| formula | system | theory | remark | result |
|---|---|---|---|---|
| reaction Co(iPr-dad)2(g) + 4 SiH3Cl(g) → CoSi2(s) + 8/3 CH3CCH(g) + 2 SiCl2(g) + 2 CH3CN(g) + C2H4(g) + 2 HCN(g) + 32/3 H2(g) | iPr-dad: 1,4-diisopropyl-1,4-diazabutadiene | RPBE//rev-vdW-DF2 | this method missed its lab check, putting depositions too far uphill | electronic energy of reaction 10.74 eV; free energy of reaction, ΔGr, at 200 °C and a partial pressure of 1 bar for each gas -1.77 eV; free energy of reaction, ΔGr, at 300 °C and a partial pressure of 1 bar for each gas -3.97 eV; free energy of reaction, ΔGr, at 400 °C and a partial pressure of 1 bar for each gas -6.19 eV |
| two-atom system of uncharged Cl and Kr in free space | lowest electronic state found, head-on collision, by centre-of-mass energy | scalar-relativistic PBE0 | not checked against measurements | distance of closest approach at 1 eV 2.236 Å; distance of closest approach at 3 eV 1.983 Å; distance of closest approach at 10 eV 1.666 Å; distance of closest approach at 30 eV 1.356 Å; distance of closest approach at 100 eV 1.054 Å; distance of closest approach at 300 eV 0.779 Å |
| gaseous CHFBrI | name: bromofluoroiodomethane | ωB97X-D3(BJ) | - | Br–C–I valence angle 112 deg; F–C–H valence angle 109 deg; F–C–I valence angle 110 deg; H–C–I valence angle 108 deg |
| HfO2:Mg (Pca2₁, 3.12% cation-site substitution, 1.56% of O sites vacant for charge balance) | (111) film at +1% biaxial strain, one quasi-random Hf31MgO63 cell, single domain, axis 1 the long one and 3 along the polarization as counted from fluorite | r2SCAN | not checked against measurements | stiffness tensor element c11 321 GPa; stiffness tensor element c22 390 GPa; stiffness tensor element c33 394 GPa; stiffness tensor element c23 121 GPa; stiffness tensor element c13 87 GPa; stiffness tensor element c12 115 GPa |
| interstitial H near the interface of amorphous SiO2 on amorphous InGaZnO4 | 0.3 Å into the amorphous SiO2 from interface 2, bonded to 1 O at charge +1, bonded to 1 In + 1 Zn at charge -1, Fermi level at the VBM of amorphous InGaZnO4, against H2 molecules | HISS | one site in one model; not checked against measurements | E^f (q = -1) 4.29 eV |
| pristine Ru(0001) | reaction HfCp(NMe2)3 → C11H22HfN3* + H* (by C-H scission; HfCp(NMe2)3 = (cyclopentadienyl)tris(dimethylamido)hafnium) at a full inhibitor layer of butanethiol (bound by BuSH → C4H9S* + ½ H2; 5.7 per nm²), less one molecule per cell,, 1.57 nm² cell | r²SCAN+rVV10 | an unconfirmed saddle | d(C–H) of the reacting pair at the TS 2.00 Å; d(H–Ru) of the reacting pair at the TS 1.74 Å; d(C–Ru) of the reacting pair at the TS 3.68 Å |
| gas-phase silylation Al(CH3CH(CH3)O)(CH3)2 + SiH4 → Al(SiH3)(CH3)2 + CH3CH(CH3)OH | - | ωB97M-V//ωB97X-D3(BJ) | - | ratio of the Eckart tunneling-corrected to the uncorrected rate constant for the highest TS at 100 °C 1; ratio of the Eckart tunneling-corrected to the uncorrected rate constant for the highest TS at 200 °C 1; ratio of the Eckart tunneling-corrected to the uncorrected rate constant for the highest TS at 300 °C 1; ratio of the Eckart tunneling-corrected to the uncorrected rate constant for the highest TS at 400 °C 1 |
| interstitial hydrogen close to the interface between Al2O3 and GaN(0001) | 3.7 Å into the amorphous Al2O3 from interface 1, the Ga face, (0001), of GaN against Al2O3, bonded to 1 O at charge +1, bonded to 1 Al at charge -1, Fermi level at the VBM of GaN, against H2 molecules | HISS | one site in one model; its depth differs with its charge; not checked against measurements | E^f (q = +1) -2.62 eV |
| low-cristobalite SiO2(101) carrying 4.9 single silanol (≡Si–OH) sites per nm² | etch step (*O)2SiF2 + H2(g) → (*O)SiHF2 + *OH (H2 breaking the Si-O back bond; once the site has reacted with 1 HF), 1.63 nm² cell | HSE06-D3(BJ)//r²SCAN+rVV10 | not checked against measurements | reactant adsorption energy (negative if bound) -0.11 eV; energy of the product state with respect to the non-interacting reactants 0.85 eV |
| one Li atom on suspended single-layer 1H-WSe2 with a vacancy cluster of one W plus its six nearest-neighbour Se atoms | where it lands, in a periodic sheet of 74 atoms | r²SCAN+rVV10 | - | highest occupied eigenvalue aligned to the electrostatic vacuum potential on the atom's side -5.19 eV; lowest unoccupied level relative to vacuum on the atom side -4.99 eV |
| AbA-CaC-AbA-BaB stacking polytype of 4-layer MoS2 | sites lettered from the bottom, anions in capitals | optB86b-vdW | not checked against measurements | a (fixed at the monolayer value) 3.161 Å; interlayer binding energy per van der Waals gap 25.25 meV/Å^2; potential step (top vacuum minus bottom vacuum) -0.2 mV; 2D polarization Pz (+z upward, normal to the layers) -0.002 pC/m |
| amorphous 2:1:2 indium-gallium-zinc oxide | O atom (bonded to 1 In, 1 Ga and 1 Zn at 1.79 to 2.12 Å), defect-free, quenched sample 4 | r²SCAN with semicore states | such values missed their lab check; a learned potential made the glass | ¹⁷O QCC (C_Q) 4.25 MHz |
| low-density amorphous structure of InGaZnO4 at 5.53 grams per cubic centimetre | Zn atom (bonded to 4 O; 3.38 Å from the defect) at an O vacancy holding one H (charge -1; as H on metal; the missing O was bonded to 1 In and 2 Ga; nearest metals Ga at 1.6 Å, In at 2.3 Å, Ga at 2.6 Å, Zn at 3.5 Å and Ga at 3.5 Å) | r2SCAN | not checked against measurements; a learned potential made the glass; metals trap two of the electrons, and in HSE06 such forms are almost never as stable as charge +1; includes a lasting rearrangement of the glass; without the cell's charged background, about 0.2 eV higher per unit of positive charge; with the core hole its sign may differ | initial-state Zn 1s binding energy relative to the average for zinc in the defect-free film -0.24 eV; ΔEB(Zn 1s, initial state) with respect to the same site in the defect-free cell 0.03 eV |
| monolayer MoS2 on a polar monolayer of α-In2Se3-type Al2Se3 | 2×2 on √3×√3 cells, rotated by 30°, the polar layer strained to fit, the polar layer's dipole away from MoS2, which lies on its sixfold side | rev-vdW-DF2 with spin-orbit coupling | not checked against measurements | valence-band offset ΔEv (MoS2 minus polar layer) 0.244 eV; MoS2 VBM with respect to the vacuum level below the polar layer -4.203 eV; conduction band offset ΔEc (MoS2 minus polar layer) 0.600 eV; lowest conduction-band energy of MoS2 referred to the vacuum on the polar-layer side of the heterostructure -2.522 eV |
| non-crystalline Al2O3 with 7.2 surface OH groups per square nanometer | Mo(C6H6)2 adsorbed on a full inhibitor layer of aniline (bound by aniline + OH* → C6H6N* + H2O; 4.5 per nm²), 1.11 nm² cell | transition-state theory on rev-vdW-DF2//r²SCAN+rVV10 | not checked against measurements; a structure isn't fully relaxed; one patch of a glass that a learned potential made; the slab has a lower form; with estimated vibrations | Arrhenius E_des for intact molecular desorption at 250 °C 0.38 eV; base-10 logarithm of the rate constant for desorption of the intact molecule in s⁻¹ at 150 °C 11.8; base-10 logarithm of the rate constant for desorption of the intact molecule in s⁻¹ at 250 °C 12.7 |
| P adatom overlayer on Ni/Si-terminated NiSi(111) | 1.16 nm² cell | rev-vdW-DF2 | - | φ (coverage 0.9 nm⁻²) 4.96 eV; average QTAIM (Bader) charge per adsorbate at 0.9 nm⁻² -0.80 e; φ (coverage 2.6 nm⁻²) 4.95 eV; average QTAIM (Bader) charge per adsorbate at 2.6 nm⁻² -0.78 e; φ (coverage 5.2 nm⁻²) 5.11 eV; average QTAIM (Bader) charge per adsorbate at 5.2 nm⁻² -0.79 e |
| amorphous 3:1:2 indium-gallium-zinc oxide | O atom (bonded to 3 In and 1 Zn; 2.88 Å from the defect) at an O vacancy holding two H (charge 0; as two H on metals; the missing O was bonded to 4 In; nearest metals In at 1.9 Å, In at 2.2 Å, In at 2.4 Å, In at 2.4 Å and Ga at 3.4 Å) | HSE06 on r²SCAN geometries | such values missed their lab check; a learned potential made the glass | ¹⁷O QCC (C_Q) -1.86 MHz |
| hydrogen-doped SnO2 (P42/mnm) with [H_O] = 8.6×10²⁰ cm⁻³ (1.56% of that sublattice) | periodic array of neutral dopants, at the undoped r2SCAN lattice, no spin-orbit coupling | r2SCAN | not checked against measurements | Fermi-surface band velocity as a fraction of the undoped band's, corrected for folding by the dopant superlattice 0.85; spectral weight retained by the unfolded band at EF 86 %; H character of the band at the Fermi surface 0.6 %; projection of the pristine host band onto the atom the dopant replaces, at the Fermi surface 0.7 % |
| amorphous indium-hafnium-zinc oxide with a cation ratio of In:Hf:Zn = 3:1:2 | - | r2SCAN | a learned potential made the glass; not checked against measurements | electron effective mass (mean) 0.272 m_0; high-frequency dielectric constant 4.41; density 7.16 g/cm³ |
| reactant complex of the gas-phase reaction HN(CH3)2 + SiCl(OSiH3)3 → HCl + Si(OSiH3)3(N(CH3)2) | singlet; second reactant: a molecular model of a chloride; surface modeled: silica | PBE0-D3(BJ)//ωB97X-D3(BJ) | not checked against measurements | H − H(separated reactants) at 298 K -27.3 kJ/mol |
| C2H4* + O* -> CH2CH* + OH* on Mo (110) | - | optB88-vdW//rev-vdW-DF2 | not checked against measurements | reaction energy with each species adsorbed separately 0.67 eV |
| the reaction AlH2(CH3)* → AlH2* + CH3* on Al-terminated γ-TiAl(110) | - | rev-vdW-DF2 | - | TS Al···C distance (bond cleavage) 2.71 Å; imaginary frequency of the transition state (magnitude, rigid slab) 103 cm^-1; Bader charge on the adsorbate in the transition state (net) -1.56 e; ZPE correction to the forward barrier -0.04 eV |
| Hf–O bond cleavage in Hf(OH)3-OHf(OH)3 (HfO2 cluster model) by HO2⁻ in aqueous solution with the anion's O–O bond left intact | 3 further explicit waters, etchant at 1 mol/L, a path on which the metal first binds the new group | ωB97M-V/SMD//B3LYP-D4 | this method missed its lab check; includes the metal's uptake of water; the metal may hold too few waters; forms with a further bridge, which can be much lower, were left out | electronic energy of the post-reaction complex with respect to the separated reactants -168.6 kJ/mol |
| a-Si3N4 with 4.3 NH2/nm² and 4.3 NH/nm² | (1-ethyl-1,4-cyclohexadiene)(ethylbenzene)ruthenium adsorbed on a full inhibitor layer of acetylacetone (enol) (bound by Hacac + NH2* → C5H7O2* + NH3; 3.4 per nm²), 1.16 nm² cell | transition-state theory on optB88-vdW//r²SCAN+rVV10 | not checked against measurements; crowded by its periodic images; one patch of a glass that a learned potential made; the slab has a lower form; with estimated vibrations | Arrhenius E_des for intact molecular desorption at 250 °C 1.10 eV; base-10 logarithm of the rate constant for desorption of the intact molecule in s⁻¹ at 150 °C 6.0; base-10 logarithm of the rate constant for desorption of the intact molecule in s⁻¹ at 250 °C 8.5; base-10 logarithm of the rate constant for desorption of the intact molecule in s⁻¹ at 350 °C 10.2 |